Simulation summary

Task: estimate the r²SCAN result for Sr2Ru2Rh3B4 (Fmmm).
Answer: L* value 71, CIELAB a* 7, b* 6 and C* value in CIELAB color space 9

Q: What does r2SCAN + SOC give for YAsO3 (R-3, rhombohedral)?
A: The spin splitting of the valence band is 0.00 meV, the valence-band spin-splitting constant is 0.00 eV Å, the energy separation of the spin-split conduction bands is 0.00 meV and the linear spin-splitting coefficient of the conduction band is 0.00 eV Å.

Q: What does r2SCAN+rVV10 give for C4H6N4O (P2_1/c, monoclinic)?
A: The G is 9.0 GPa, the Young's modulus is 23.8 GPa, the ν is 0.31, the mass per unit volume is 1.51 g/cc, the bulk modulus −V(∂P/∂V) is 20.3 GPa and the elastic anisotropy index Aᵁ is 2.0.

Q: What does r²SCAN give for La2Ni9Zn (Cmmm)?
A: The ΔH_f is -0.26 eV atom⁻¹.